an α-In2Se3-type monolayer of In2S2Se (S-In-S-In-Se from the bottom) (the polar form is the one with its fourfold metal below, uniform polarization reversal at fixed lattice, starting with the fourfold metal below and sixfold above, s is the path length over all atoms) was studied in r²SCAN+rVV10 (remark: not checked against measurements), where its middle-anion height above the mean metal plane at s = 2.72 Å equals -0.06 Å, its middle-anion height above the mean metal plane at s = 3.11 Å equals -0.15 Å, its middle-anion height above the mean metal plane at s = 3.5 Å equals -0.24 Å, its middle-anion height above the mean metal plane at s = 3.76 Å equals -0.28 Å, its middle-anion height above the mean metal plane at s = 4.14 Å equals -0.34 Å and its middle-anion height above the mean metal plane at s = 4.51 Å equals -0.37 Å.